crystal; system; theory; remark; Bader charge of the Zn atom [e]; total Bader charge of the ligands [e]; outward displacement of the Zn atom [Å]; length of the Zn atom's shortest bond to the surface [Å]; number of the Zn atom's remaining bonds to the surface
fluorinated (10-10)-oriented wurtzite ZnO, fluorine areal density 11.9×10¹⁴ cm⁻²; top Zn atom (originally bonded to 4 F and 1 O) carrying 1 en (en = ethylenediamine), 1.34 nm^2 surface supercell; r2SCAN+rVV10; the surface is metastable, as it has a lower form; 1.34; 0.32; 0.03; 1.88; 3